* InAl2As3 (Imm2): PBEsol (remark: without LO-TO splitting) highest Γ-point phonon frequency 351 cm-1